β-carborundum, sodium on the silicon site | HSE06 | PL band width W(300 K) for hole capture by the -1 state 0.40 eV
cubic indium monophosphide (space group F$\bar{4}$3m, No. 216), tantalum on the indium site | DD-RSH-CAM | spectral width of the emission at T = 300 K (e⁻ capture, initial q = +2) 0.21 eV
zincblende cadmium(II) telluride, vanadium on the cadmium site | HSE06 (remark: this method missed its lab check on levels) | spectral width of the emission at T = 300 K (e⁻ capture, initial q = +1) 0.29 eV
m-zirconium(IV) oxide, nitrogen on the oxygen site, Wyckoff position 4e, coordinated by 3 Zr and 1 O at an average distance of 2.21 Å | DD-RSH-CAM (remark: a charge may not be stable; this method missed its lab check on levels) | spectral width of the emission at T = 300 K (e⁻ capture, initial q = 0) 0.69 eV
As1 In4 P3 (space group P$\bar{4}$3m, No. 215), boron on the phosphorus site, ordered alloy | DD-RSH-CAM | PL band width W(300 K) for hole capture by the -2 state 0.27 eV
B-diniobium pentoxide, hydrogen on the oxygen site, 8f site, 2-fold Nb coordination, ⟨d⟩ = 1.94 Å | HSE06 (remark: this method missed its lab check on levels) | PL band width W(300 K) for hole capture by the 0 state 0.70 eV
B-Ta2O5 (space group C2/c), interstitial Al | HSE06 (remark: a lower state may be missing; this method missed its lab check on levels) | PL band width W(300 K) for hole capture by the +2 state 0.67 eV
cubic BAs (space group F-43m), interstitial Cl | HSE06 (remark: a lower state may be missing; not converged with the cell's size; this method missed its lab check on levels) | PL band width W(300 K) for hole capture by the -1 state 0.26 eV
baddeleyite-type hafnium(IV) oxide, silver on the hafnium site | HSE06 | PL band width W(300 K) for hole capture by the -3 state 0.67 eV
rutile titanium(IV) oxide, sodium interstitial | DD-RSH-CAM (remark: a lower state may be missing; this method missed its lab check on levels) | PL band width W(300 K) for hole capture by the 0 state 0.71 eV
sinoite (disilicon dinitride oxide), magnesium on the silicon site | HSE06 | spectral width of the emission at T = 300 K (e⁻ capture, initial q = -1) 0.80 eV
ferroelectric lithium metaniobate (space group R3c, No. 161), chlorine on the oxygen site | DD-RSH-CAM (remark: this method missed its lab check on levels) | PL band width W(300 K) for hole capture by the 0 state 0.75 eV
Al7 In1 N8 (space group Cm, No. 8), carbon on the indium site, ordered alloy | HSE06 (remark: a charge may not be stable; this method missed its lab check on levels) | PL band width W(300 K) for hole capture by the 0 state 0.78 eV
beta-trisilicon tetranitride, zinc interstitial | DD-RSH-CAM (remark: a lower state may be missing; this method missed its lab check on levels) | spectral width of the emission at T = 300 K (e⁻ capture, initial q = +2) 0.70 eV
ScAl7N8 (space group Cm), Cr on Sc's site, an ordered alloy | DD-RSH-CAM (remark: this method missed its lab check on levels) | spectral width of the emission at T = 300 K (e⁻ capture, initial q = +1) 0.75 eV
wurtzite GaN (space group P63mc), interstitial Co | HSE06 (remark: a lower state may be missing; this method missed its lab check on levels) | spectral width of the emission at T = 300 K (e⁻ capture, initial q = +2) 0.54 eV
zinc-blende AlP (space group F-43m), Ta on Al's site | DD-RSH-CAM | PL band width W(300 K) for hole capture by the 0 state 0.26 eV
boron nitride (space group F$\bar{4}$3m, No. 216), copper on the boron site | HSE06 (remark: this method missed its lab check on levels) | PL band width W(300 K) for hole capture by the -2 state 0.59 eV
zinc-blende CdS (space group F-43m), Ta on Cd's site | DD-RSH-CAM | spectral width of the emission at T = 300 K (e⁻ capture, initial q = +3) 0.37 eV
hafnium zirconate (space group Cmmm, No. 65), tungsten interstitial | HSE06 (remark: a lower state may be missing; a charge may not be stable; this method missed its lab check on levels) | spectral width of the emission at T = 300 K (e⁻ capture, initial q = +5) 0.72 eV
wurtzite aluminium nitride, zinc on the aluminum site | HSE06 (remark: a lower state may be missing; not checked against measurements) | spectral width of the emission at T = 300 K (e⁻ capture, initial q = 0) 0.54 eV
argutite (germanium(IV) oxide), silicon on the germanium site | DD-RSH-CAM | spectral width of the emission at T = 300 K (e⁻ capture, initial q = +1) 0.81 eV
hexagonal La2O3 (space group P-3m1), Cr on La's site | HSE06 (remark: a charge may not be stable; this method missed its lab check on levels) | PL band width W(300 K) for hole capture by the 0 state 0.83 eV
diamond (carbon), substitutional beryllium impurity | DD-RSH-CAM | spectral width of the emission at T = 300 K (e⁻ capture, initial q = -1) 0.48 eV
CuAu-ordered GaAlAs2 (space group P-4m2), Au on Ga's site, an ordered alloy | DD-RSH-CAM | spectral width of the emission at T = 300 K (e⁻ capture, initial q = -1) 0.21 eV
rhombohedral moly disulfide, chromium on the molybdenum site | HSE06 (remark: this method missed its lab check on levels) | PL band width W(300 K) for hole capture by the -1 state 0.21 eV
cristobalite-like GeSe2 (space group I-42d), Sb on Ge's site | HSE06 (remark: a charge may not be stable; this method missed its lab check on levels) | spectral width of the emission at T = 300 K (e⁻ capture, initial q = 0) 0.39 eV
monoclinic diarsenic triselenide, chlorine on the selenium site, site 4e (2 × As, mean bond length 2.41 Å) | HSE06 (remark: this method missed its lab check on levels) | PL band width W(300 K) for hole capture by the 0 state 0.39 eV
CdI2-type hafnium(IV) sulfide, tin on the hafnium site | DD-RSH-CAM | PL band width W(300 K) for hole capture by the -1 state 0.32 eV
tetragonal BaTiO3 (space group P4mm), Sn on Ba's site | DD-RSH-CAM (remark: the perfect host is probably unstable at 0 K) | PL band width W(300 K) for hole capture by the 0 state 0.66 eV
Al3 N4 Y1 (space group Cm, No. 8), iron on the aluminum site, ordered-alloy cell, site 2a, N coordination number 4, mean interatomic distance to these N atoms 1.96 Å | HSE06 (remark: this method missed its lab check on levels) | PL band width W(300 K) for hole capture by the -1 state 0.55 eV
zincblende boron monophosphide, molybdenum on the boron site | DD-RSH-CAM | spectral width of the emission at T = 300 K (e⁻ capture, initial q = +1) 0.23 eV